DFT results

| Compound | Symmetry | Theory | Result |
|---|---|---|---|
| Pm6O8(O2) | C2/m | r²SCAN | energy of formation -3.41 eV per atom |
| mercury(I) molybdate | P2/c | HSE06 | calculated least direct gap 3.16 eV |
| NaLuO2 | R-3m | G0W0@r2SCAN, before the exciton | calculated band gap by G0W0, before the exciton 6.45 eV |
| NaLiTcO4 | Imma | r²SCAN | energy of formation -1.82 eV per atom |